Computed values

CuSiZr (space group Pnma) / r²SCAN / calculated energy gap 0.00 eV
Cu3ZnInSnO6 (space group C2) / HSEsol / calculated energy gap 1.93 eV
Rb3RhIrI9 (space group P-6m2) / HSE06 / calculated energy gap 1.81 eV
AlAuB4Cd4F28 (space group P-1) / HSE06 / calculated energy gap 3.34 eV